Simulation summary

B1 N1 (No. 216), Sb_B defect, charge +1, 1 unpaired electron; r²SCAN; on-site spring constant k_min of antimony in the most compliant direction: 37.4 eV/Å²; intermediate principal on-site spring constant k_mid of antimony: 51.7 eV/Å²; maximum principal value of the onsite force-constant tensor Φ_ii of the antimony atom: 51.7 eV/Å²